Relaxed structures from a DFT study of Si on Ga's site near the interface of amorphous SiO2 on amorphous InGaZnO4

They can include metastable forms and reference structures, such as a clean host or a free molecule. Learned potentials proposed many of the starting structures, and made any amorphous part.

A periodic cell (Ga19In20O150Si36Zn20, charge +1), relaxed in r2SCAN:
245
Lattice="11 0 0 0 11 0 0 0 26.3236" pbc="T T T"
Si 9.318 10.132 0.086
O 4.724 10.308 0.145
O 7.626 9.997 0.183
O 9.754 0.605 0.42
O 6.712 1.921 0.413
Zn 0.456 5.811 0.541
O 1.562 7.496 0.517
Zn 8.818 2.193 0.612
O 4.646 3.784 0.561
Ga 6.285 0.185 0.73
O 2.179 2.52 0.731
O 2.055 10.435 0.823
In 5.444 5.815 0.912
O 9.552 6.068 0.979
O 6.671 7.497 1.164
O 10.023 9.107 1.163
Ga 0.935 8.807 1.846
Zn 3.01 3.911 1.949
In 8.672 7.636 1.892
In 1.91 1.043 2.21
O 9.021 3.259 2.204
O 1.041 4.747 2.153
O 6.101 10.853 2.51
O 4.339 5.436 2.661
Zn 4.66 9.449 2.667
O 2.721 8.512 2.798
Ga 10.676 3.636 2.853
O 10.951 7.563 3.06
O 5.992 2.91 3.209
O 0.751 10.296 3.173
O 0.465 2.06 3.328
O 3.529 10.972 3.34
O 3.18 2.588 3.441
Zn 7.853 2.534 3.516
Zn 3.714 7.066 3.619
O 8.179 8.584 3.695
Ga 5.506 4.552 3.844
Zn 0.719 5.954 3.796
Zn 7.441 10.339 3.886
In 5.067 1.237 4.024
O 6.94 5.665 4.061
Ga 2.276 9.848 4.135
O 5.138 8.281 4.239
O 8.583 0.883 4.293
O 10.349 4.569 4.494
In 10.688 0.664 4.683
O 2.463 5.991 4.657
In 9.993 8.252 4.791
Zn 6.848 7.469 4.903
Ga 2.638 2.281 5.179
O 6.178 10.921 5.291
O 1.805 0.66 5.428
In 8.377 4.958 5.447
O 4.562 4.681 5.517
O 7.23 3.186 5.606
O 2.637 9.023 5.704
O 10.617 9.892 5.813
Si 3.024 5.149 5.929
O 8.669 6.988 5.87
O 4.333 2.001 5.955
O 0.261 7.011 6.046
Zn 5.06 9.357 5.964
O 2.024 3.819 6.112
O 10.207 1.948 6.313
Zn 10.942 3.744 6.307
In 7.953 1.293 6.391
Ga 1.848 7.65 6.63
Ga 5.557 3.525 6.809
O 6.251 7.958 6.911
O 2.934 6.216 7.156
O 9.515 4.801 7.296
In 2.033 10.563 7.259
Ga 10.014 6.667 7.451
O 8.162 10.538 7.509
O 6.656 4.919 7.627
O 4.238 10.177 7.551
Ga 4.55 0.984 7.737
O 6.185 1.82 7.654
Zn 10.033 9.908 7.686
Ga 7.542 8.838 7.887
O 4.15 3.896 8.097
O 2.782 1.35 8.199
O 1.678 8.637 8.217
Zn 10.47 1.727 8.328
O 9.259 8.161 8.273
O 8.572 2.222 8.426
Zn 5.718 6.563 8.35
O 0.376 0.02 8.485
Ga 2.537 3.11 8.613
Ga 7.996 4.004 8.612
O 0.679 3.343 8.687
O 0.409 6.219 8.734
O 4.346 7.566 9.349
Ga 6.888 1.413 9.409
In 2.292 6.958 9.453
Ga 10.805 4.733 9.609
O 6.847 9.003 9.602
O 5.064 0.662 9.698
In 4.767 9.544 9.729
O 6.728 3.246 9.948
O 8.969 4.937 9.898
Zn 4.956 4.079 9.966
Zn 0.952 9.673 10.03
O 3.213 3.032 10.392
O 6.222 5.98 10.455
O 3.412 5.592 10.631
O 2.873 10.086 10.733
O 7.705 0.63 10.846
O 10.306 10.302 10.835
In 8.368 9.555 10.927
In 3.189 1.087 11.022
O 1.378 8.008 11.106
Ga 7.917 5.795 11.225
O 0.524 4.974 11.298
O 9.771 2.493 11.389
Ga 4.761 6.662 11.385
Zn 2.342 4.267 11.59
O 8.928 7.275 11.655
Ga 10.568 0.87 11.812
In 7.745 2.584 11.844
O 1.279 1.55 11.946
O 4.761 8.45 12.006
O 5.7 2.466 12.344
In 0.141 6.892 12.36
Zn 10.539 3.828 12.582
O 7.626 4.592 12.589
In 2.696 8.907 12.752
O 7.58 9.433 12.852
O 3.599 1.07 13.096
O 4.567 5.661 13.097
O 9.914 0.032 13.393
O 2.197 6.841 13.392
Si 5.112 1.499 13.548
O 2.429 4.149 13.507
Ga 5.758 9.157 13.518
O 5.932 0.094 13.638
O 10.232 5.482 13.633
Zn 8.504 7.844 13.568
O 10.398 8.372 13.683
Zn 7.908 0.153 13.787
O 1.359 10.148 13.751
In 5.986 4.176 13.925
Si 3.111 5.596 13.927
In 1.873 1.992 13.988
O 8.204 2.066 14.012
O 10.838 2.667 14.106
Si 10.823 9.869 14.136
O 6.607 7.691 14.382
O 4.079 9.185 14.493
O 5.129 2.492 14.795
Si 9.461 2.529 14.963
Si 9.756 5.436 15.182
O 8.642 6.63 15.388
O 9.081 4.01 15.515
O 3.426 5.651 15.507
O 6.362 5.257 15.563
Si 6.987 6.699 15.625
O 10.351 10.008 15.695
O 2.095 2.004 15.962
O 0.031 5.675 16.125
Si 4.05 9.67 16.067
O 9.732 1.534 16.201
O 5.378 10.572 16.256
O 7.886 10.767 16.435
O 2.738 10.501 16.475
Si 9.495 10.997 16.645
Si 3.584 5.106 17.032
O 6.646 7.393 17.038
Si 2.46 0.982 17.125
O 4.376 3.721 17.062
O 4.214 8.437 17.084
Si 6.501 0.172 17.23
O 6.301 1.769 17.389
O 2.082 4.948 17.637
Si 0.566 5.509 17.632
Si 4.949 2.508 17.935
Si 5.255 7.487 17.876
O 3.778 1.392 17.995
O 4.456 6.094 17.983
O 1.252 0.903 18.195
O 9.901 10.755 18.178
O 0.544 6.999 18.273
O 10.577 4.545 18.483
O 6.464 10.514 18.71
Si 10.907 0.705 19.037
O 10.07 2.07 19.272
O 5.729 8.068 19.321
O 5.339 3.076 19.41
O 2.582 8.1 19.592
Si 1.131 7.386 19.715
Si 10.337 3.577 19.756
Si 5.855 9.598 19.89
O 4.325 9.96 20.305
O 3.118 4.037 20.419
O 0.266 0.041 20.455
O 0.146 8.408 20.489
O 1.311 6.035 20.575
O 0.653 3.515 20.683
Si 4.697 3.854 20.654
O 9.11 4.116 20.695
Si 3.317 8.823 20.85
O 5.279 5.359 20.858
Si 1.767 4.584 21.087
Si 0.599 9.732 21.322
O 6.699 9.767 21.251
O 4.042 7.657 21.733
O 2.17 9.579 21.702
O 4.943 3.018 22.017
Si 5.016 6.408 22.058
Si 8.816 3.967 22.277
O 6.475 6.976 22.42
O 7.527 3.039 22.533
O 1.927 4.718 22.687
O 10.819 9.832 22.714
O 8.898 8.045 22.849
Si 6.73 10.37 22.773
O 6.054 0.837 22.856
Si 6.092 2.435 22.983
O 10.149 3.417 23.008
O 8.534 5.411 23.032
O 8.312 10.609 23.089
Si 7.849 6.888 23.218
O 4.383 5.566 23.325
Si 9.424 9.489 23.4
Si 2.934 5.056 23.887
O 6.061 9.393 23.857
O 5.762 2.885 24.512
Si 10.57 3.443 24.575
O 2.382 6.336 24.737
O 0.739 2.359 24.834
O 2.979 3.691 24.782
O 7.571 6.937 24.831
O 9.687 9.451 24.989
O 2.845 9.089 25.093
O 2.988 0.917 25.151
O 10.907 4.944 25.152
O 9.139 3.189 25.339
Si 2.251 2.374 25.431
In 8.714 5.289 25.615
In 6.202 8.463 25.639
Si 2.77 7.572 25.711
Si 3.138 10.474 25.922
Si 5.941 3.23 26.076
O 4.325 7.292 26.2
O 6.889 4.559 26.299

A periodic cell (Ga19In20O150Si36Zn20, charge +2, net moment 1 μB), relaxed in r2SCAN:
245
Lattice="11 0 0 0 11 0 0 0 26.3236" pbc="T T T"
O 6.881 4.567 0.013
Si 9.333 10.115 0.108
O 4.742 10.305 0.119
O 7.638 9.98 0.2
O 6.726 1.92 0.447
O 9.776 0.579 0.481
O 1.556 7.505 0.513
Zn 8.856 2.178 0.578
O 4.645 3.773 0.587
Zn 0.447 5.829 0.572
Ga 6.295 0.175 0.737
O 2.153 2.533 0.739
In 5.39 5.823 0.904
O 2.089 10.428 0.851
O 9.537 6.086 0.993
O 6.583 7.531 1.173
O 10.021 9.073 1.186
In 8.582 7.639 1.842
Ga 0.935 8.773 1.862
Zn 3.016 3.905 1.952
O 9.079 3.301 2.138
In 1.929 1.041 2.209
O 1.095 4.79 2.193
O 6.088 10.836 2.521
O 4.303 5.457 2.681
Zn 4.672 9.405 2.676
Ga 10.715 3.673 2.837
O 2.777 8.468 2.816
O 0.066 7.55 3.123
O 5.99 2.92 3.222
O 0.757 10.282 3.195
O 0.495 2.089 3.331
O 3.197 2.552 3.424
Zn 7.854 2.574 3.377
O 3.543 10.95 3.375
O 8.16 8.58 3.654
Ga 5.508 4.579 3.822
Zn 3.71 7.029 3.766
Zn 7.494 10.365 3.839
Zn 0.876 5.955 3.882
In 5.069 1.235 4.029
O 6.958 5.686 4.002
Ga 2.299 9.806 4.109
O 8.571 0.961 4.2
O 5.147 8.295 4.309
O 10.357 4.626 4.457
In 10.673 0.68 4.637
In 9.973 8.255 4.751
Zn 6.86 7.479 4.891
O 2.517 6.077 4.982
Ga 2.587 2.278 5.147
O 6.279 10.96 5.318
In 8.411 4.977 5.373
O 1.734 0.676 5.488
O 4.617 4.702 5.494
O 7.243 3.24 5.616
O 2.566 9.062 5.722
O 10.137 10.009 5.774
O 8.629 6.997 5.867
O 4.273 1.933 5.95
O 1.917 3.815 6.006
Zn 5.129 9.393 5.977
O 0.198 7.112 6.088
Zn 10.919 3.787 6.227
In 7.948 1.303 6.298
O 10.171 1.99 6.25
Si 3.12 5.013 6.255
Ga 1.876 7.59 6.552
Ga 5.591 3.545 6.735
O 6.253 8.002 6.985
O 9.492 4.825 7.296
O 2.896 6.268 7.349
In 2.091 10.573 7.281
Ga 9.95 6.725 7.451
O 4.257 10.18 7.546
O 6.16 1.93 7.629
O 3.809 4.054 7.637
Ga 4.609 0.974 7.738
O 6.561 4.889 7.731
Zn 9.947 10.008 7.696
O 7.931 10.74 7.859
Ga 7.482 8.899 8.007
Zn 10.54 1.79 8.225
O 1.673 8.66 8.208
Zn 5.639 6.52 8.305
O 9.221 8.265 8.268
O 0.376 0.054 8.429
O 2.876 1.34 8.414
O 8.638 2.228 8.36
Ga 2.561 3.152 8.633
Ga 7.976 3.98 8.604
O 0.714 3.361 8.751
O 0.3 6.295 8.776
Ga 7.13 1.217 9.216
In 2.253 6.989 9.411
O 4.404 7.51 9.428
Ga 10.756 4.765 9.578
O 5.269 0.565 9.673
O 6.871 8.872 9.756
In 4.812 9.5 9.797
O 8.919 4.926 9.909
Zn 0.944 9.629 9.947
O 6.884 3.047 9.952
O 3.39 3.114 10.361
Zn 5.236 3.79 10.584
O 6.109 5.695 10.636
O 2.892 10.077 10.695
O 3.174 5.726 10.752
O 10.302 10.267 10.77
O 7.813 0.517 10.856
In 3.151 1.092 10.876
In 8.46 9.327 11.022
O 1.337 8.047 11.13
O 0.438 4.918 11.302
Ga 7.876 5.712 11.276
O 9.749 2.395 11.371
Ga 4.673 6.63 11.357
Zn 2.283 4.242 11.557
O 8.862 7.213 11.703
Ga 10.6 0.8 11.792
O 1.277 1.58 11.848
In 7.749 2.488 11.872
O 4.754 8.418 12.014
O 5.654 2.512 12.239
In 0.209 6.84 12.399
Zn 10.462 3.804 12.559
O 7.68 4.49 12.65
In 2.691 8.909 12.733
O 7.601 9.395 12.939
O 3.57 1.097 12.977
O 4.547 5.589 13.1
Si 5.075 1.5 13.444
O 2.195 6.829 13.42
O 9.904 10.993 13.354
O 5.915 0.108 13.488
O 2.376 4.124 13.481
Ga 5.751 9.122 13.514
O 10.231 5.458 13.644
Zn 8.515 7.787 13.646
O 10.408 8.353 13.653
O 1.351 10.17 13.717
Zn 7.882 0.092 13.906
In 1.866 1.98 13.937
Si 3.091 5.553 13.925
O 8.177 2.01 14.026
O 10.802 2.624 14.041
In 6.004 4.192 13.985
Si 10.822 9.852 14.116
O 6.576 7.637 14.401
O 4.076 9.192 14.471
O 5.131 2.47 14.706
Si 9.45 2.497 14.949
Si 9.761 5.406 15.197
O 8.642 6.605 15.398
O 9.078 3.976 15.501
O 3.414 5.602 15.501
O 6.379 5.229 15.636
Si 6.983 6.683 15.666
O 10.338 9.982 15.671
O 2.098 1.984 15.91
O 0.033 5.644 16.134
Si 4.056 9.67 16.051
O 9.761 1.509 16.176
O 5.388 10.581 16.19
O 7.884 10.778 16.375
O 2.738 10.493 16.454
Si 9.499 10.978 16.63
Si 3.58 5.084 17.036
Si 2.446 0.975 17.097
O 4.388 3.706 17.052
O 6.658 7.393 17.067
O 4.239 8.447 17.072
Si 6.493 0.166 17.201
O 6.288 1.759 17.376
O 2.081 4.913 17.642
Si 0.569 5.488 17.648
Si 4.94 2.495 17.944
Si 5.253 7.485 17.889
O 3.76 1.385 17.973
O 4.446 6.095 17.966
O 1.219 0.902 18.143
O 9.88 10.743 18.164
O 0.56 6.983 18.27
O 10.566 4.532 18.487
O 6.457 10.481 18.664
Si 10.895 0.696 19.022
O 10.057 2.058 19.267
O 5.72 8.06 19.334
O 5.329 3.055 19.419
O 2.592 8.095 19.589
Si 1.144 7.371 19.716
Si 10.325 3.564 19.763
Si 5.856 9.598 19.883
O 4.328 9.965 20.295
O 0.276 0.021 20.425
O 3.114 4 20.428
O 0.154 8.389 20.489
O 1.329 6.014 20.563
O 0.647 3.497 20.678
Si 4.694 3.842 20.669
O 9.103 4.11 20.703
Si 3.322 8.826 20.847
O 5.259 5.356 20.854
Si 1.765 4.56 21.089
O 6.713 9.795 21.231
Si 0.6 9.721 21.314
O 4.051 7.666 21.734
O 2.171 9.58 21.695
O 4.956 3.023 22.037
Si 5.011 6.407 22.06
Si 8.819 3.974 22.29
O 6.476 6.96 22.425
O 7.537 3.041 22.555
O 1.916 4.698 22.688
O 10.813 9.832 22.701
Si 6.737 10.376 22.765
O 6.06 0.841 22.87
O 8.893 8.046 22.876
Si 6.102 2.438 23.005
O 10.166 3.441 23.006
O 8.535 5.415 23.054
O 8.315 10.61 23.1
Si 7.842 6.889 23.238
O 4.367 5.571 23.325
Si 9.429 9.492 23.411
O 6.059 9.383 23.828
Si 2.917 5.064 23.885
O 5.774 2.882 24.539
Si 10.571 3.449 24.576
O 2.345 6.356 24.709
O 0.735 2.36 24.835
O 2.97 3.712 24.802
O 7.556 6.937 24.852
O 9.712 9.468 24.999
O 2.83 9.107 25.088
O 2.987 0.931 25.171
O 10.899 4.936 25.193
O 9.125 3.182 25.312
Si 2.244 2.387 25.44
In 8.707 5.279 25.63
In 6.161 8.472 25.618
Si 2.745 7.582 25.687
Si 3.145 10.481 25.925
Si 5.949 3.228 26.104
O 4.301 7.285 26.158

A periodic cell (Ga19In20O150Si36Zn20, charge +3), relaxed in r2SCAN:
245
Lattice="11 0 0 0 11 0 0 0 26.3236" pbc="T T T"
O 6.88 4.559 0.001
Si 9.313 10.11 0.105
O 4.726 10.285 0.145
O 7.624 9.973 0.187
O 6.723 1.912 0.443
O 9.743 0.573 0.525
O 1.546 7.491 0.511
Zn 8.832 2.181 0.616
O 4.647 3.766 0.589
Zn 0.441 5.819 0.577
Ga 6.284 0.169 0.734
O 2.159 2.521 0.745
In 5.386 5.814 0.898
O 2.066 10.41 0.852
O 9.524 6.063 0.997
O 6.569 7.527 1.176
O 10.006 9.063 1.176
In 8.567 7.626 1.839
Ga 0.937 8.769 1.851
Zn 3.015 3.895 1.952
In 1.924 1.03 2.213
O 9.056 3.282 2.183
O 1.085 4.778 2.195
O 6.093 10.833 2.522
O 4.296 5.449 2.676
Zn 4.678 9.393 2.655
O 2.787 8.455 2.805
Ga 10.71 3.667 2.85
O 0.067 7.543 3.113
O 5.979 2.915 3.22
O 0.757 10.267 3.2
O 0.468 2.067 3.316
O 3.182 2.542 3.429
O 3.543 10.938 3.367
Zn 7.839 2.579 3.456
O 8.162 8.579 3.651
Ga 5.501 4.578 3.819
Zn 3.714 7.02 3.762
Zn 7.492 10.359 3.839
Zn 0.876 5.949 3.881
In 5.063 1.226 4.023
O 6.955 5.682 4.005
Ga 2.305 9.785 4.096
O 8.57 0.946 4.231
O 5.155 8.287 4.305
O 10.357 4.615 4.466
In 10.681 0.668 4.649
In 9.98 8.252 4.742
Zn 6.863 7.475 4.9
O 2.517 6.077 4.981
Ga 2.6 2.28 5.163
O 6.277 10.948 5.312
In 8.405 4.974 5.381
O 1.736 0.682 5.492
O 4.617 4.696 5.491
O 7.255 3.215 5.594
O 2.571 9.057 5.716
O 10.154 9.996 5.779
O 8.626 6.998 5.854
O 4.292 1.938 5.952
O 1.919 3.816 6.01
Zn 5.122 9.382 5.974
O 0.195 7.104 6.082
Zn 10.924 3.789 6.241
In 7.935 1.282 6.328
O 10.175 1.982 6.271
Si 3.124 5.013 6.256
Ga 1.876 7.584 6.542
Ga 5.584 3.52 6.728
O 6.258 7.987 6.977
O 9.489 4.823 7.285
O 2.904 6.272 7.346
In 2.1 10.569 7.274
Ga 9.96 6.715 7.457
O 4.262 10.174 7.535
O 6.175 1.914 7.638
O 3.811 4.055 7.637
O 6.565 4.873 7.708
Zn 9.95 9.991 7.699
Ga 4.616 0.965 7.766
O 7.938 10.723 7.871
Ga 7.484 8.88 8.013
Zn 10.538 1.786 8.241
O 1.668 8.661 8.203
Zn 5.637 6.498 8.305
O 9.225 8.251 8.259
O 0.374 0.053 8.427
O 2.867 1.341 8.399
O 8.647 2.229 8.366
Ga 2.561 3.153 8.63
Ga 7.976 3.979 8.601
O 0.712 3.358 8.753
O 0.312 6.277 8.769
Ga 7.127 1.185 9.268
In 2.257 6.981 9.401
O 4.408 7.503 9.422
Ga 10.757 4.759 9.593
O 5.227 0.569 9.671
O 6.871 8.864 9.758
In 4.817 9.492 9.808
O 6.89 3.044 9.945
O 8.918 4.946 9.892
Zn 0.957 9.624 9.941
O 3.401 3.118 10.355
Zn 5.248 3.792 10.585
O 6.114 5.694 10.627
O 3.182 5.725 10.745
O 2.888 10.07 10.691
O 10.345 10.265 10.771
O 7.831 0.531 10.877
In 3.17 1.088 10.856
In 8.441 9.422 11.018
O 1.346 8.047 11.116
O 0.45 4.945 11.307
Ga 7.886 5.732 11.268
O 9.808 2.469 11.366
Ga 4.68 6.63 11.358
Zn 2.287 4.244 11.546
Ga 10.602 0.834 11.746
O 8.855 7.243 11.704
O 1.298 1.583 11.833
In 7.795 2.476 11.845
O 4.759 8.426 12.011
O 5.681 2.53 12.248
In 0.2 6.864 12.388
Zn 10.482 3.832 12.586
O 7.702 4.491 12.628
In 2.69 8.917 12.73
O 3.588 1.093 12.961
O 7.606 9.406 12.965
O 4.552 5.593 13.092
O 9.901 0.018 13.318
Si 5.086 1.506 13.436
O 2.199 6.836 13.407
O 5.924 0.111 13.5
O 2.38 4.127 13.47
Ga 5.744 9.129 13.52
O 10.242 5.479 13.65
Zn 8.516 7.797 13.641
O 10.405 8.376 13.644
O 1.349 10.193 13.706
Zn 7.892 0.122 13.863
In 1.872 1.975 13.912
Si 3.093 5.557 13.916
O 8.185 2.027 14.025
In 6.029 4.202 13.954
O 10.815 2.637 14.063
Si 10.816 9.88 14.097
O 6.576 7.627 14.374
O 4.073 9.199 14.473
O 5.133 2.488 14.692
Si 9.454 2.512 14.958
Si 9.764 5.421 15.201
O 8.641 6.622 15.386
O 9.072 3.994 15.494
O 3.413 5.606 15.492
O 6.383 5.232 15.618
O 10.326 10.015 15.647
Si 6.98 6.688 15.656
O 2.133 1.991 15.889
O 0.026 5.656 16.146
Si 4.051 9.675 16.056
O 9.749 1.529 16.19
O 5.382 10.585 16.195
O 7.879 10.783 16.384
O 2.731 10.501 16.454
Si 9.491 10.991 16.63
O 4.391 3.71 17.042
Si 3.576 5.086 17.028
O 6.642 7.407 17.046
Si 2.452 0.984 17.095
O 4.223 8.451 17.075
Si 6.49 0.17 17.206
O 6.285 1.765 17.372
O 2.079 4.909 17.634
Si 0.569 5.489 17.657
Si 4.944 2.507 17.945
Si 5.243 7.488 17.885
O 3.759 1.397 17.973
O 4.445 6.095 17.957
O 1.205 0.948 18.115
O 9.891 10.745 18.158
O 0.564 6.981 18.283
O 10.568 4.529 18.494
O 6.448 10.489 18.669
Si 10.894 0.708 19.015
O 10.046 2.059 19.277
O 5.719 8.061 19.326
O 5.327 3.068 19.417
O 2.593 8.08 19.61
Si 1.139 7.369 19.732
Si 10.322 3.566 19.774
Si 5.849 9.597 19.882
O 4.322 9.96 20.299
O 0.316 0.028 20.402
O 3.11 4.019 20.418
O 0.151 8.398 20.492
O 1.305 6.013 20.587
O 0.645 3.489 20.686
Si 4.688 3.853 20.666
O 9.105 4.117 20.717
O 5.262 5.362 20.861
Si 3.322 8.82 20.862
Si 1.759 4.558 21.095
O 6.707 9.785 21.233
Si 0.606 9.73 21.309
O 2.17 9.575 21.709
O 4.058 7.67 21.753
O 4.941 3.028 22.034
Si 5.015 6.407 22.071
Si 8.812 3.973 22.3
O 6.482 6.958 22.438
O 7.523 3.052 22.563
O 1.92 4.678 22.695
O 10.799 9.868 22.681
Si 6.721 10.377 22.761
O 6.046 0.843 22.852
O 8.903 8.052 22.885
Si 6.087 2.438 22.997
O 10.149 3.42 23.024
O 8.544 5.413 23.083
O 8.297 10.614 23.105
Si 7.85 6.896 23.246
O 4.37 5.568 23.336
Si 9.426 9.509 23.403
O 6.04 9.392 23.832
Si 2.922 5.049 23.888
O 5.761 2.868 24.537
Si 10.575 3.426 24.585
O 2.336 6.333 24.715
O 0.742 2.345 24.843
O 2.975 3.698 24.808
O 7.563 6.951 24.862
O 9.723 9.506 24.991
O 2.822 9.091 25.091
O 2.989 0.914 25.182
O 10.888 4.924 25.194
Si 2.252 2.373 25.445
O 9.143 3.162 25.353
In 8.7 5.275 25.611
In 6.143 8.464 25.613
Si 2.738 7.565 25.685
Si 3.133 10.462 25.931
Si 5.945 3.219 26.097
O 4.294 7.272 26.154

A periodic cell (Ga19In20O150Si36Zn20, net moment 1 μB), relaxed in r2SCAN:
245
Lattice="11 0 0 0 11 0 0 0 26.3236" pbc="T T T"
Si 9.32 10.104 0.098
O 4.754 10.325 0.066
O 7.627 9.995 0.173
O 9.771 0.578 0.416
O 6.722 1.923 0.423
O 1.549 7.512 0.509
Zn 8.845 2.17 0.605
O 4.634 3.774 0.572
Zn 0.458 5.82 0.578
Ga 6.285 0.182 0.737
O 2.149 2.541 0.724
O 2.109 10.455 0.833
In 5.392 5.825 0.933
O 9.556 6.07 0.999
O 6.63 7.503 1.154
O 10.005 9.072 1.181
In 8.62 7.609 1.902
Ga 0.921 8.753 1.901
Zn 2.99 3.915 1.968
O 9.037 3.302 2.147
In 1.921 1.046 2.207
O 1.077 4.787 2.19
O 6.077 10.826 2.508
O 4.274 5.453 2.676
Zn 4.657 9.401 2.711
Ga 10.685 3.674 2.834
O 2.721 8.472 2.834
O 10.995 7.529 3.116
O 5.962 2.922 3.192
O 0.738 10.281 3.175
O 0.446 2.07 3.283
O 3.162 2.548 3.417
Zn 7.831 2.585 3.435
O 3.538 10.947 3.362
O 8.142 8.578 3.678
Ga 5.49 4.577 3.822
Zn 3.671 7.03 3.771
Zn 0.834 5.95 3.915
Zn 7.471 10.359 3.851
In 5.064 1.236 4.033
O 6.943 5.686 3.986
Ga 2.27 9.845 4.133
O 8.554 0.946 4.209
O 5.12 8.277 4.3
O 10.339 4.616 4.452
In 10.652 0.683 4.635
In 9.952 8.254 4.787
Zn 6.836 7.468 4.91
O 2.498 6.049 4.965
Ga 2.584 2.275 5.156
O 6.248 10.943 5.312
O 1.741 0.652 5.444
In 8.387 4.97 5.381
O 4.604 4.696 5.488
O 7.224 3.217 5.582
O 2.556 9.051 5.72
O 10.206 9.999 5.793
O 4.271 1.941 5.943
O 8.613 6.987 5.877
O 1.905 3.806 6.008
Zn 5.1 9.384 5.979
O 0.193 7.076 6.082
O 10.171 1.986 6.245
Zn 10.906 3.782 6.239
Si 3.107 5.01 6.25
In 7.936 1.292 6.327
Ga 1.854 7.598 6.576
Ga 5.57 3.523 6.735
O 6.229 7.981 6.962
O 9.476 4.811 7.286
O 2.891 6.269 7.337
In 2.062 10.572 7.278
Ga 9.947 6.701 7.465
O 4.233 10.171 7.546
O 6.152 1.91 7.632
O 3.797 4.055 7.634
O 6.557 4.88 7.701
Zn 9.931 10.007 7.719
Ga 4.592 0.965 7.766
O 7.93 10.706 7.847
Ga 7.472 8.868 7.985
Zn 10.521 1.791 8.235
O 1.664 8.648 8.214
Zn 5.626 6.507 8.299
O 9.214 8.245 8.258
O 0.364 0.061 8.427
O 2.843 1.348 8.374
O 8.615 2.219 8.354
Ga 2.546 3.152 8.633
Ga 7.967 3.975 8.595
O 0.699 3.36 8.752
O 0.302 6.27 8.776
Ga 7.104 1.205 9.275
In 2.251 6.965 9.424
O 4.393 7.506 9.427
Ga 10.754 4.749 9.608
O 5.194 0.586 9.667
O 6.848 8.852 9.73
In 4.8 9.503 9.776
O 6.857 3.071 9.933
O 8.913 4.939 9.891
Zn 0.966 9.629 9.959
O 3.386 3.11 10.354
Zn 5.222 3.816 10.586
O 6.124 5.716 10.635
O 2.894 10.071 10.712
O 3.211 5.704 10.754
O 10.341 10.257 10.784
O 7.793 0.543 10.875
In 3.176 1.088 10.877
In 8.422 9.456 10.963
O 1.364 8.03 11.132
O 0.466 4.956 11.308
Ga 7.894 5.738 11.266
O 9.802 2.482 11.353
Ga 4.686 6.647 11.352
Zn 2.287 4.237 11.561
Ga 10.589 0.847 11.71
O 8.887 7.234 11.692
O 1.296 1.574 11.843
In 7.79 2.496 11.808
O 4.759 8.427 12.025
O 5.677 2.545 12.252
In 0.179 6.867 12.372
Zn 10.488 3.825 12.583
O 7.704 4.502 12.631
In 2.688 8.905 12.725
O 7.595 9.401 12.903
O 3.593 1.123 12.985
O 4.562 5.609 13.114
O 9.937 0.039 13.321
O 2.195 6.834 13.43
O 5.921 0.126 13.511
Si 5.096 1.528 13.451
O 2.397 4.126 13.489
Ga 5.761 9.149 13.506
Zn 8.523 7.815 13.607
Zn 7.913 0.145 13.707
O 10.237 5.486 13.653
O 10.417 8.383 13.656
O 1.375 10.184 13.743
In 1.858 1.961 13.919
In 6.039 4.201 13.95
Si 3.099 5.562 13.92
O 8.198 2.034 14.013
O 10.832 2.653 14.094
Si 10.831 9.888 14.092
O 6.594 7.684 14.424
O 4.086 9.209 14.48
O 5.164 2.492 14.719
Si 9.458 2.511 14.952
Si 9.757 5.419 15.193
O 8.652 6.623 15.411
O 9.071 3.992 15.506
O 3.407 5.618 15.507
O 6.376 5.254 15.613
O 10.334 10.023 15.648
Si 6.994 6.701 15.659
O 2.134 1.973 15.897
O 0.031 5.641 16.14
Si 4.066 9.675 16.053
O 9.728 1.533 16.203
O 5.385 10.597 16.221
O 2.745 10.481 16.491
O 7.89 10.754 16.463
Si 9.497 10.99 16.63
Si 3.585 5.095 17.03
Si 2.47 0.981 17.092
O 4.392 3.718 17.057
O 6.673 7.381 17.084
O 4.252 8.444 17.07
Si 6.498 0.175 17.223
O 6.307 1.774 17.388
Si 0.572 5.484 17.643
O 2.088 4.924 17.654
Si 4.953 2.505 17.936
Si 5.262 7.484 17.885
O 3.78 1.391 17.978
O 4.447 6.098 17.976
O 1.254 0.941 18.158
O 9.936 10.734 18.154
O 0.546 6.98 18.272
O 10.579 4.524 18.494
O 6.424 10.514 18.701
Si 10.927 0.695 19.014
O 10.072 2.045 19.278
O 5.713 8.068 19.337
O 5.333 3.065 19.417
O 2.578 8.094 19.593
Si 1.129 7.372 19.714
Si 10.335 3.553 19.764
Si 5.84 9.602 19.895
O 4.312 9.957 20.322
O 0.309 0.019 20.421
O 3.116 4.021 20.43
O 0.14 8.39 20.488
O 1.311 6.018 20.566
O 0.653 3.497 20.688
Si 4.695 3.841 20.667
O 9.103 4.09 20.692
O 5.276 5.347 20.862
Si 3.312 8.809 20.857
Si 1.764 4.57 21.093
O 6.703 9.788 21.24
Si 0.596 9.717 21.317
O 4.039 7.643 21.73
O 2.16 9.551 21.715
O 4.944 3.006 22.027
Si 5.016 6.398 22.066
Si 8.81 3.965 22.279
O 6.474 6.967 22.422
O 7.524 3.034 22.54
O 1.917 4.72 22.688
O 10.8 9.842 22.695
O 8.892 8.046 22.845
Si 6.729 10.367 22.775
O 6.052 0.833 22.873
Si 6.091 2.431 23.004
O 10.149 3.429 23.006
O 8.532 5.416 23.006
O 8.309 10.609 23.099
Si 7.848 6.885 23.225
O 4.373 5.562 23.326
Si 9.419 9.486 23.408
O 6.064 9.363 23.829
Si 2.917 5.074 23.892
O 5.762 2.887 24.527
Si 10.563 3.453 24.578
O 2.357 6.372 24.705
O 0.735 2.368 24.814
O 2.966 3.717 24.789
O 7.577 6.931 24.834
O 9.698 9.436 24.991
O 2.985 0.942 25.136
O 2.829 9.114 25.08
O 10.9 4.944 25.172
O 9.128 3.184 25.327
Si 2.241 2.391 25.432
In 6.177 8.471 25.639
In 8.703 5.279 25.657
Si 2.749 7.597 25.699
Si 3.152 10.497 25.909
Si 5.938 3.232 26.098
O 4.302 7.296 26.172
O 6.866 4.573 26.312
